DFT results

Within PBEsol, the fcc Rh(111) junction with an Si areal density of 12.4 × 10¹⁸ m⁻² between the two Rh leads (listed bottom first, close-packed rows parallel across the junction, the two leads twinned) (remark: the same calculation in r2SCAN missed its lab check; an idealized interface; a lower structure may exist) is found to have a W_sep at the weakest cut of 3.92 J/m^2. Within PBEsol, the (32-54) twin boundary in hcp Ru (remark: not checked against measurements) is found to have a separation work of 5.15 J/m^2. Within RPBE, the fcc Ir(111) junction with an C areal density of 12.1 × 10¹⁸ m⁻² between the two Ir leads (lower layer first, close-packed directions parallel, aligned electrodes) (remark: the same calculation in r2SCAN missed its lab check; an idealized interface; a lower structure may exist) is found to have a W_sep at the weakest cut of 2.27 J/m^2. Within r2SCAN, the bcc Mo(110)/S/bcc Mo(110) junction with 12.5 S atoms per nm² (bottom-to-top order, close-packed directions parallel) (remark: this method missed its lab check; an idealized interface) is found to have a W_sep at the weakest cut of 0.61 J/m^2. Σ3 (11-1)/(-1-15)[1-10] ATGB in fcc Cu was studied in RPBE (remark: not checked against measurements; a lower structure may exist), where its separation work equals 1.90 J/m^2. Within r2SCAN, the Σ9 (111)/(-1-15)[1-10] asymmetric tilt grain boundary in bcc W (remark: not checked against measurements) is found to have a separation work of 5.07 J/m^2. Within RPBE, the fcc Al(111) junction with an O areal density of 14.5 × 10¹⁸ m⁻² between the two Al leads (listed bottom first, close-packed rows parallel across the junction, the two leads twinned) (remark: the same calculation in r2SCAN missed its lab check; an idealized interface; the parted faces rebuild) is found to have a W_sep at the weakest cut of 0.32 J/m^2.